According to ωB97M-V/C-PCM//B3LYP-D4, the cleavage of the Ge–O bond by H3PO4 in water for the Ge(OH)3-OGe(OH)3 cluster model of GeO2 (microsolvated with 1 extra H2O, 1 mol·L⁻¹ etchant, associative (via adduct)) (remark: this method missed its lab check) has a ΔG of the product complex vs. separated reactants (25 °C) of 21.6 kJ mol⁻¹.
At the ωB97M-V/SMD//B3LYP-D4 level, the aqueous cleavage of the Ge-Si bond of Ge(OH)2-Si on an edge of a ten-atom cage cut from silicon and capped with H, as on a (100) face, with Si elsewhere (a cluster model of SiGe) by HF2⁻ (3 further explicit waters, etchant at 1 mol/L, associative path) (remark: this method missed its lab check) shows a ΔG of the product complex vs. separated reactants (25 °C) of 0.3 kJ mol⁻¹.
At the ωB97M-V/C-PCM//B3LYP-D4 level, the reaction of the SiO2 model cluster Si(OH)3-OSi(OH)3 with two molecules of HF in water that breaks the Si–O bond (associative reaction path, 1 M etchant as a preformed complex, 3 added explicit waters) (remark: this method missed its lab check) shows a ΔG of the product complex vs. separated reactants (25 °C) of 9.1 kJ mol⁻¹.
According to PBE0-D3(BJ)/SMD//B3LYP-D4, the Si-O bond of SiF2-O in the SiF2O(SiH2O)4 ring broken by aqueous HF, as a cluster model of SiO2 (with 3 extra explicit water molecules and 1 M etchant, via an associative route) (remark: this method missed its lab check) has a ΔG of the product complex vs. separated reactants (25 °C) of 30.8 kJ mol⁻¹.